Simulation summary

1. Au1 K1 S1 Se1 (I4/m): DFT-HSE06 formation energy -0.62 eV per atom